At the rev-vdW-DF2 level, Ge substitutional at the Sn site of freestanding single-layer 1T-SnS2 (remark: a lower bound, as the guest's own compounds aren't counted; not checked against measurements) shows a formation energy at q = 0 under tin-rich conditions with diamond-cubic germanium as the Ge source of 0.71 eV and a formation energy at q = 0 under sulfur-rich conditions with diamond-cubic germanium as the Ge source of -0.40 eV.
At the harmonic transition-state theory on optB88-vdW//rev-vdW-DF2 level, the reaction Mo(NH)Br3* → MoNBr3* + H* on Mo/N-terminated β-Mo2N(001) (remark: the same calculation in rev-vdW-DF2 missed its lab check on barriers) shows a common logarithm of the rate constant of the back reaction in s⁻¹ per site, at 300 °C and unit coverages of 3.0.
At the ωB97M-V//PBE0-D3(BJ) level, the gas-phase reaction Nb(OEt)5 + H2O → Nb(OH)(OEt)4 + EtOH (remark: not checked against measurements) shows a reaction enthalpy at 298 K of 9.9 kJ mol⁻¹, a G(products) − G(reactants) at 298 K and 1 bar of 2 kJ mol⁻¹, a G(products) − G(reactants) at 500 K and 1 bar of -6 kJ mol⁻¹ and a G(products) − G(reactants) at 700 K and 1 bar of -14 kJ mol⁻¹.
At the r²SCAN+rVV10//rev-vdW-DF2 level, the (11-21) surface of TaSi2 (P6422) (outer planes as cut: Si/TaSi/TaSi2/TaSi at depths of 0.0/0.1/0.4/0.8 Å) (remark: not checked against measurements) shows an electron work function of 4.46 eV. When TaSi2 (P6222) is measured, the work function is 4.71 eV (298 K).
According to r2SCAN, an In atom (with a share of the trapped electrons; neighbours O at 2.16, 2.18, 2.20, 2.22 and 2.33 Å; nearest metal Zn at 3.13 Å; 1.8 Å from the defect) at an O vacancy (charge 0; the missing O was bonded to 2 In and 1 Ga; nearest metals In at 1.7 Å, In at 1.8 Å, Ga at 2.4 Å, In at 3.0 Å and Ga at 3.4 Å) in amorphous In-Ga-Zn-O (In:Ga:Zn = 3:2:1) (remark: not checked against measurements; a learned potential made the glass; with the core hole its sign may differ) has an In 1s BE shift (initial state only) vs. mean In BE of the defect-free film of 0.16 eV and a ΔE_B(In 1s, initial state) with respect to the same site in the defect-free cell of 0.56 eV.
At the scalar-relativistic r²SCAN level, an isolated pair of neutral Al and Ru atoms (lowest electronic state found, head-on collision, by centre-of-mass energy) (remark: not checked against measurements) shows a distance of closest approach at 1000 eV of 0.515 angstrom and a distance of closest approach at 3000 eV of 0.3449 angstrom.
At the DD-r²SCAN level, a vacancy of O next to a vacancy of O in wurtzite ZnO (P63mc) (net spin 0 μB at charge +2 and 1 μB at charge +1) (remark: one charge is never the lowest (negative U); such values missed their lab check) shows an optical ionization energy (vertical) for electron detrapping from charge +1 of 1.99 eV and a vertical optical emission energy, defect to valence band, charge +1 before capture of 1.36 eV.
At the scalar-relativistic Hartree-Fock level, an isolated neutral H–Pd atom pair (lowest-lying state found, central collision (b = 0), energy in the centre-of-mass frame) (remark: not checked against measurements) shows a distance of closest approach at 1 eV of 1.144 angstrom, a distance of closest approach at 3 eV of 1.050 angstrom, a distance of closest approach at 10 eV of 0.885 angstrom, a distance of closest approach at 30 eV of 0.704 angstrom, a distance of closest approach at 100 eV of 0.508 angstrom and a distance of closest approach at 300 eV of 0.3451 angstrom.
According to HSE06 + transition-state theory with a kT/h prefactor, dangling bond on a silicon atom with two Si and one O nearest neighbors, in the vicinity of the Al2O3/Si(001) interface (0.6 Å into the Si from interface 1, the upper (001) face of Si against Al2O3, total charge 0, reaction: Si-H → H in one of that atom's back bonds) (remark: one path at one site in one model; this method missed its lab check) has a log10(k_f/s⁻¹) with zero-point energy correction at 125 °C of -12.5 and a log10(k_f/s⁻¹) with zero-point energy correction at 400 °C of -1.9.
According to HSE06 on r²SCAN geometries, a Zn atom (neighbours O at 1.97, 2.01, 2.01 and 2.05 Å; H at 1.76 Å; nearest metal Zn at 2.97 Å; 1.76 Å from the defect) at interstitial H (charge 0; as H on metal; nearest metals Zn at 1.8 Å, Zn at 2.4 Å, Zn at 2.4 Å, Zn at 2.7 Å and Zn at 3.1 Å) in amorphous In-Ga-Zn-O (In:Ga:Zn = 1:1:2) (remark: a learned potential made the glass; the isotropic part lacks core polarization; this form is never the stable one in HSE06) has an isotropic HFCC of ⁶⁷Zn of -54.8 MHz, a ⁶⁷Zn HFC tensor principal value of least magnitude of -36.8 MHz, an intermediate-magnitude ⁶⁷Zn A-tensor principal component of -58.9 MHz and a ⁶⁷Zn hyperfine coupling A_zz (largest-magnitude principal value) of -68.6 MHz.
At the r2SCAN level, an O atom (bonded to 1 Ga and 2 Zn; 2.81 Å from the defect) at an O vacancy holding one H (charge +1; as H on metal; the missing O was bonded to 1 In, 1 Ga and 2 Zn; nearest metals Ga at 1.9 Å, Zn at 2.3 Å, Zn at 2.4 Å, In at 2.5 Å and Zn at 3.2 Å) in amorphous-phase InGaZnO4 (remark: such values missed their lab check; a learned potential made the glass; the sign means little, as η is near 1) shows a C_Q(¹⁷O) of -4.59 MHz and an EFG tensor asymmetry of 0.90.
According to r²SCAN+rVV10, H2O(ads) on a-SiO2, OH site density 4.1 /nm² (intact molecule, surface coverage 0.69 nm^-2) (remark: one small patch, and a learned potential made the glass; the surface is metastable, as it has a lower form) has a shortest H-bond distance r(H···O), surface-donated of 1.63 angstrom and a largest Δd(O-H) on adsorption of 0.012 angstrom.
At the r²SCAN-D4/SMD//B3LYP-D4 level, the aq. reaction forming Si(OH)4 plus TiF(OH)3 from HF plus Ti(OH)3(OSi(OH)3) (purely implicit solvation in pure water, undissociated molecules at 1 M) (remark: checked against only a few measurements; the continuum hydrates HF too weakly) shows a Δ_rG(25 °C) of -47.1 kJ mol⁻¹.
At the r²SCAN+rVV10//rev-vdW-DF2 level, the reaction Ru(CH2CHCHCH2)(PhEt)* + O* → Ru(CH2CHCCH2)(PhEt)* + OH* on Ru(10-15) (PhEt: ethylbenzene) (remark: this method puts whole depositions too far uphill) shows a reaction energy with each species adsorbed separately of -1.18 eV.
According to detailed balance with unit sticking on RPBE//rev-vdW-DF2, SiF2 on Si-terminated Mo3Si(110) (remark: the same calculation in rev-vdW-DF2 missed its lab check on binding energies) has a desorption rate constant at 200 °C, log10(k/s⁻¹) of 1.1, a desorption rate constant at 300 °C, log10(k/s⁻¹) of 3.7 and a desorption rate constant at 400 °C, log10(k/s⁻¹) of 5.6.
At the ωB97M-V//ωB97X-D3(BJ) level, the reactant complex (RC) of the protolysis MoOCl3(g) + CH3OH(g) → MoO(CH3O)Cl2(g) + HCl(g) (spin doublet) (remark: not checked against measurements) shows a relative enthalpy at 298 K (vs. separated reactants) of -102.2 kJ mol⁻¹.